DFT results

With DFT-r2SCAN, we obtain for Zr9Ni9Al2Si7 (P-6m2, #187) a shear modulus of 81 GPa and a Young's modulus of 208 GPa.

With DFT-r2SCAN, we obtain for NbWO4 (I41md) a shear modulus of 113 GPa and a Young's modulus of 300 GPa.

With DFT-r2SCAN, we obtain for Mo3MnFe2NH2 (Fd-3m, #227) a shear modulus of 88 GPa and a Young's modulus of 232 GPa.

With DFT-r2SCAN, we obtain for MgAl2GeO6 (P2_1/c, #14) a shear modulus of 96 GPa and a Young's modulus of 241 GPa.

Calculations on LiBe2AlO4 (R-3m) with DFT-r2SCAN yield a shear modulus of 139 GPa and a Young's modulus of 331 GPa.

With DFT-r2SCAN, we obtain for SrTh2H6 (P4/nmm) a shear modulus of 21 GPa and a Young's modulus of 57 GPa.

Calculations on NaTh2AgSb2O2 (P-4m2, #115) with DFT-r2SCAN yield a shear modulus of 43 GPa and a Young's modulus of 110 GPa.

With r2SCAN+U, we obtain for CaCoO2 (P6_3mc, #186) a shear modulus of 43 GPa and a Young's modulus of 115 GPa.

With r2SCAN+U+rVV10, we obtain for murdochite-type PbCu6O8 a shear modulus of 43 GPa and a Young's modulus of 116 GPa.

Calculations on MnGa3As4 (P-43m) with DFT-r2SCAN yield a shear modulus of 20 GPa and a Young's modulus of 54 GPa.

With r2SCAN+U, we obtain for Cu2CdMn(AsO4)2 (C2/m) a shear modulus of 40 GPa and a Young's modulus of 109 GPa.

Calculations on HgNi4O5 (P6_3/mmc, #194) with r2SCAN+U yield a shear modulus of 35 GPa and a Young's modulus of 99 GPa.

Calculations on Cr2ZrO4 (I4_1/a, #88) with r2SCAN+U yield a shear modulus of 85 GPa and a Young's modulus of 223 GPa.

With r2SCAN+U, we obtain for Mg3Fe2PdO4(BO3)2 (Pbam, #55) a shear modulus of 79 GPa and a Young's modulus of 204 GPa.

Calculations on BaSi(PO4)2 (C2/m, #12) with r2SCAN+rVV10 yield a shear modulus of 64 GPa and a Young's modulus of 156 GPa.

With DFT-r2SCAN, we obtain for calcium metasilicate (CaSiO3) (R-3, #148) a shear modulus of 37 GPa and a Young's modulus of 94 GPa.

Calculations on Mg2SeBr2 (R-3m, #166) with r2SCAN+rVV10 yield a shear modulus of 17 GPa and a Young's modulus of 43 GPa.

With r2SCAN+U, we obtain for CoI2O8 (Ama2, #40) a shear modulus of 23 GPa and a Young's modulus of 61 GPa.

With DFT-r2SCAN, we obtain for TiV3N4 (Cmmm, #65) a shear modulus of 152 GPa and a Young's modulus of 386 GPa.

Calculations on Mn4Rh3Pt (I4/mmm, #139) with DFT-r2SCAN yield a shear modulus of 89 GPa and a Young's modulus of 226 GPa.

Calculations on CoNi (Pmma, #51) with DFT-r2SCAN yield a shear modulus of 95 GPa and a Young's modulus of 250 GPa. Experimentally, CoNi (fcc, Fm-3m) has a shear modulus of 69.6 GPa and a Young's modulus of 183.4 GPa (tensile test).

With r2SCAN+U, we obtain for V2AsO6 (Pc, #7) a shear modulus of 129 GPa and a Young's modulus of 328 GPa.

Calculations on Pb2SnGeTe4 (Imma) with r2SCAN+rVV10 yield a shear modulus of 32.2 GPa and a Young's modulus of 79 GPa.

Calculations on Co3Ni3C (P31m, #157) with DFT-PBEsol yield a shear modulus of 80 GPa and a Young's modulus of 216 GPa.